First-principles data

Q: What does r2SCAN give for an O atom (bonded to 4 Zn; 2.96 Å from the defect) at an O vacancy with one H 3.4 Å away (charge -1; as H on metal; the missing O was bonded to 4 Zn; the metals nearest to the vacant site are In at 1.8 Å, Zn at 1.9 Å, Zn at 1.9 Å, Zn at 2.7 Å and Zn at 3.1 Å) in amorphous In-Zn oxide (In:Zn = 1:3) (remark: such values missed their lab check; a learned potential made the glass; it may ionize in a larger cell; metals trap two of the electrons, and in HSE06 such forms are almost never as stable as charge +1)?
A: The ¹⁷O QCC (C_Q) is 1.83 MHz and the EFG asymmetry parameter η is 0.67.

Q: What does rev-vdW-DF2//r2SCAN+rVV10 give for MeOH adsorbed on bare amorphous Al2O3 (coverage 0.90 per nm², intact) (remark: not checked against measurements; one small patch, and a learned potential made the glass; at best metastable, as a reacted form is lower in r2SCAN+rVV10)?
A: The ΔE_ads (negative means binding) is -1.35 eV.

Task: estimate the HSE06 result for the Hᵢ–Va_{P} pair in indium(III) phosphide (charge +1, spin 1/2, about Cs symmetry, nucleus: In with 3 P at 2.56 to 2.60 Å, with the most spin) (remark: this charge is never the stable one; the isotropic part lacks core polarization).
Answer: isotropic hyperfine coupling constant a_iso for ¹¹⁵In 2667 MHz and ¹¹⁵In anisotropic HF coupling A_aniso (A∥ = A_iso + 2A_aniso) 120 MHz

Q: What does HISS give for V_Si near the interface of SiO₂ on the polar faces of 4H-SiC, model 4 (1.3 Å into the 4H-SiC from interface 2, the C face, (000-1), of 4H-SiC against SiO2, at a site bonded to 4 C) (remark: one site in one model; the defect moves or rebonds away from this site; includes a wider rearrangement of the stack; not converged with the cell's size; the same calculation in HSE06 missed its lab check)?
A: The +2/+1 CTL referenced to the 4H-SiC VBM is 1.34 eV and the +1/-1 CTL referenced to the 4H-SiC VBM is 2.86 eV.

Q: What does PBEsol with spin–orbit coupling + Landauer transport give for molybdenum at a coherent Σ3 (111)[11̄0] twin boundary in face-centered cubic iridium (substituting for Ir, 3.12 solute atoms per nm²) (remark: the same calculation in r2SCAN missed its lab check on pure metals' clean boundaries; may not be converged)?
A: The solute-induced increase in specific grain boundary resistance is 0.17 fΩ m², the specific resistance (resistance × area) is 0.307 fΩ m², the mean reflection coefficient for electrons is 35.8 % and the Landauer G/A is 1.164 ×10¹⁵ S/m².

Task: estimate the r2SCAN result for an extra Be atom in amorphous W36Si14N50 (relaxed from the largest voids, mean over sites) (remark: this method missed its lab check; a learned potential made the glass; single hops understate the barrier to diffusion).
Answer: single-hop diffusion barrier, easiest hop 0.77 eV and solution energy at the saddle point of the lowest-barrier hop, relative to bulk Be -0.13 eV

Q: What does LAK on r2SCAN geometries give for an O atom (bonded to 2 In, 1 Ga and 1 Zn; 3.59 Å from the defect) (the lower in coupling of 2 such) at an O vacancy holding two H (charge +2; as one H on metal and a hydroxyl; the missing O was bonded to 1 In and 2 Ga; nearest metals Ga at 1.9 Å, In at 2.1 Å, Ga at 2.5 Å, In at 3.1 Å and Ga at 3.5 Å) in amorphous 2:3:1 indium-gallium-zinc oxide (remark: such values missed their lab check; a learned potential made the glass)?
A: The ¹⁷O QCC (C_Q) is -2.72 MHz.

Q: What does r2SCAN give for an O atom (bonded to 2 In and 1 Zn; to 2 In and 2 Zn without the defect; 2.38 Å from the defect) at an O vacancy (charge 0; the missing O was bonded to 3 In and 1 Zn; nearest metals In at 1.6 Å, Zn at 1.8 Å, In at 2.0 Å, In at 2.9 Å and In at 3.7 Å) in a-InZnO (In:Zn = 2:1) (remark: such values missed their lab check; a learned potential made the glass; includes a lasting rearrangement of the glass)?
A: The ¹⁷O QCC (C_Q) is 4.25 MHz and the EFG asymmetry parameter η is 0.66.

Task: estimate the PBEsol + Landauer transport result for Ta at the Σ3(112)[11̄0] symmetric tilt GB in fcc Rh (substituting for Rh, 2.83 solute atoms per nm²) (remark: the same calculation in r2SCAN missed its lab check on pure metals' clean boundaries; the solute hardly binds there; the solute's site lies off the boundary plane; may not be converged).
Answer: solute-induced increase in specific grain boundary resistance 0.127 fΩ m², specific resistance (resistance × area) 0.512 fΩ m², mean reflection coefficient for electrons 54.1 % and Landauer G/A 1.056 ×10¹⁵ S/m²

Task: estimate the ωB97M-V/SMD//B3LYP-D4 result for third transition state, OH⁻(aq) cleavage of Si-Si in SiH₂(SiH₃)-SiH₃ (cluster model of Si) (no further explicit waters, etchant at 1 mol/L, associative path; at this point: H transfer).
Answer: intrinsic atomic orbital (IAO) charge on the Si center 0.86 e and leaving Si atom charge (IAO) 0.01 e

Q: What does B3LYP-D4/C-PCM give for the first saddle point along the path for aqueous-phase Si–N cleavage by H₂PO₄⁻ in a Si(NHSiH₃)(NH₂)₂–NH₂ cluster representing silicon nitride (3 further explicit waters, etchant at 1 mol/L, associative path; at this point: Si-O forms)?
A: The length of the Si–N bond to the leaving group is 1.859 Å, the magnitude of the imaginary vibrational frequency is 92 cm-1, the Si-O distance (forming bond) is 2.387 Å and the attack angle relative to the bond to the leaving group is 81 °.

Task: estimate the HISS result for near-interface V_O, SiO₂ on Si-strained Si₀.₇₅Ge₀.₂₅(001) (2.0 Å into the amorphous SiO2 from interface 1, total charge 0, reaction: Si-Si + NH3 → Si-NH2 + H-Si) (remark: one path at one site in one model; an end point may not be fully relaxed; more than one step, with one saddle converged; not checked against measurements).
Answer: E_TS − E(site⁰) − E(NH₃, gas) 0.96 eV

Q: What does B3LYP-D4/C-PCM give for the third transition state in the aqueous cleavage of the Si-O bond of Si(OH)3-OSn(OH)3 (a cluster model of a silicate of Sn) by water (3 further explicit waters, in pure water, associative path; at this point: Si-O breaks)?
A: The length of the Si–O bond to the leaving group is 2.262 Å and the magnitude of the imaginary vibrational frequency is 149 cm-1.

Q: What does r2SCAN+rVV10 give for the reaction Si-H + H2S → Si-SH + H2 of one molecule with one Si-H bond in a-SiC:H (42 at.% H, Si₄₀C₄₄H₆₀) (at one 1.49 Å bond picked for a low product, with the attacked Si bonded to 1 H and 3 C, and the leaving H to 1 Si, at the transition state) (remark: the glass is a bond-switching model)?
A: The QTAIM charge of the attacked Si center is 2.68 e, the q_Bader(leaving H) is -0.58 e, the Bader charge of the molecule-derived S is -0.28 e and the Bader charge on the transferred H atom is 0.20 e.

Task: estimate the r2SCAN result for Lu on Hf's site in monoclinic HfO2 (P21/c) (charge -1) (remark: such values missed their lab check, which had only other elements; the frozen core may make Hf's shifts 10 to 20% too large).
Answer: Hf 4f XPS binding energy shift from the pristine host (initial-state approximation, one atom 3.3 Å away from the defect center) -0.30 eV, initial-state ΔE_B(Hf 4f) w.r.t. perfect crystal (avg. of 2 atoms at r = 3.4 Å from defect center, lower-valued of 2 site types at this r) -0.28 eV, average initial-state Hf 4f core-level shift (CLS, binding-energy scale) from pristine bulk for 3 atoms in the shell 3.4 Å from the defect center, higher in value of the shell's 2 environments -0.21 eV and Hf 4f XPS binding energy shift from the pristine host (initial-state approximation, one atom 3.5 Å away from the defect center) -0.21 eV

Q: What does r2SCAN give for interstitially incorporated P in amorphous Ta₅₀Si₂₀N₃₀ (relaxed from the largest voids, mean over sites) (remark: not checked against measurements; a learned potential made the glass; the glass settled further at some sites)?
A: The E_sol vs. bulk P is 0.03 eV.